First-principles data

Q: What does rev-vdW-DF2 give for a 2-atom Ta cluster on hydroxylated monoclinic HfO2(-111), with 2.3 terminal OH and 2.3 bridging OH per nm² (putative ground state, reactive adsorption included) (remark: the same calculation in r2SCAN+rVV10 missed its lab check; it reacts with the surface, and a lower structure may well be missing)?
A: The E_form per atom (vs. bulk metal) is 2.73 eV and the energy released per atom on forming the adsorbed cluster from free gas-phase atoms (positive if exothermic) is 5.53 eV.

Task: estimate the rev-vdW-DF2 result for a 6-atom gold cluster supported on β-Si3N4(10-10) bearing 4.5 NH2 and 4.5 NH per square nanometre (best structure from the search, no reaction with the substrate) (remark: the same calculation in r2SCAN+rVV10 missed its lab check).
Answer: E_form per atom (vs. bulk metal) 0.86 eV, energy released per atom on forming the adsorbed cluster from free gas-phase atoms (positive if exothermic) 2.51 eV, fragmentation energy, N → 4 + 2 atoms, both fragments adsorbed 0.20 eV and fragmentation energy, N → 3 + 3 atoms, both fragments adsorbed 1.51 eV